DFT results

r²SCAN run on B20 MnSi (space group P213) finished: minimum Mn–Si interatomic distance = 2.32 Å
r²SCAN run on Al2AuCaPt (space group No. 129) finished: atomic volume = 19.5 Å³ per atom
r²SCAN run on BaTiF6 (space group Fm-3m) finished: mean Ba Bader volume = 26.6 Å^3, mean Ti Bader volume = 6.5 Å^3, mean F Bader volume = 17.1 Å^3
r²SCAN run on LaRuScSi2 (space group No. 119) finished: Re(ε) at 633 nm = 4.5, Im(ε) at 633 nm = 23
r2SCAN+U run on BaMnNpO5 (space group C2/c) finished: net magnetization = 0.75 μB/atom
r2SCAN+rVV10 run on C4H10N4O2 (space group P-1) finished: electron effective mass = 1.30 mₑ
r2SCAN+SOC run on ilmenite-type CuO3V (space group No. 148) finished: SOC-induced valence-band spin splitting = 0.00 meV, valence-band spin-splitting strength αv = 0.00 eV Å, conduction-band spin splitting Δc = 0.00 meV, conduction-band spin-splitting coefficient α = 0.00 eV Å
r²SCAN run on aluminum thiophosphate (space group No. 82) finished: elastic tensor component C11 = 49.7 GPa, elastic tensor component C12 = 1.6 GPa, elastic tensor component C13 = 25.6 GPa, elastic tensor component C33 = 46.4 GPa, elastic tensor component C44 = 29.7 GPa, elastic tensor component C66 = 15.6 GPa
r²SCAN run on TiTaNi (space group Fmmm) finished: minimum Ni–Ni interatomic distance = 2.43 Å, minimum Ti–Ni interatomic distance = 2.56 Å, minimum Ta–Ni interatomic distance = 2.63 Å
r2SCAN+SOC run on Br6CuK2Rh (space group No. 225) finished: SOC-induced valence-band spin splitting = 0.00 meV, valence-band spin-splitting strength αv = 0.00 eV Å, conduction-band spin splitting Δc = 0.00 meV, conduction-band spin-splitting coefficient α = 0.00 eV Å
r2SCAN+rVV10 shifted to the HSE06 gap run on ClPoSb (space group No. 156) finished: ordinary refractive index at 589 nm = 4.80, refractive index along the c axis at 589 nm = 3.67
r²SCAN run on Ge4Ir2Pt (space group No. 12) finished: enthalpy of formation = -0.32 eV/atom